Compound & Space group & System & Functional & Remark & Isotropic ¹³C hyperfine coupling constant [MHz] & Dipolar part of the ¹³C hyperfine interaction, (A∥ − A_iso)/2 [MHz] & Integrated spin magnetization in the atom's Voronoi volume [electrons] \\
\hline
4H-SiC & P63mc & B on Si's site next to F on C's site, 4H polytype, charge +1, spin 1/2, on the hexagonal site of Si and the quasi-cubic site of C, about C1 symmetry, nucleus: C with 4 Si at 1.88 to 1.89 Å, 4.59 Å from the atom with the most spin & DD-PBE0 on HSE06 geometries & this charge is never the stable one & 17.9 & 1.30 & 0.014 \\